[PBEsol] V4W3Mn in P4/mmm: electronic density of states near the Fermi level (within about 0.2 eV) = 0.577 states/eV per atom, Hill shear modulus = 91.72 GPa, Hill Young's modulus E_H = 246.4 GPa, elastic constant C11 = 430.6 GPa, elastic constant C12 = 181.6 GPa, elastic constant C13 = 172.1 GPa